Simulation summary

[r2SCAN+rVV10] one Se atom on free-standing graphene with a six-atom hole (one ring) whose 6 rim atoms are replaced by O (remark: the atom probably desorbs more easily than it passes; assumes that the spin changes freely): ZPE correction to E_a for passing through the sheet, from the adsorbed configuration = -0.01 eV
[r2SCAN+rVV10] one S atom on free-standing monolayer h-BN with a four-atom hole (one N and its three neighbours) whose 6 rim atoms are replaced by O (remark: a lower path may be missing; the atom probably desorbs more easily than it passes): ZPE correction to E_a for passing through the sheet, from the adsorbed configuration = 0.02 eV